Simulation summary

the gas-phase reaction Zr(OMe)4(C2H4) → Zr(OMe)4 + C2H4 / PBE0-D3(BJ) (remark: a ligand is only loosely held) / shortest Zr-C distance to the leaving group in the reactant geometry: 3.539 Å / max. Zr-C bond length, leaving ligand in reactant: 3.547 Å / overall Wiberg-Mayer bond order between the leaving ligand and the rest of the complex: 0.05 / net charge on the dissociating ligand in the undissociated reactant from Bader analysis: 0.01 e / De (frozen fragment geometries): 19 kJ mol⁻¹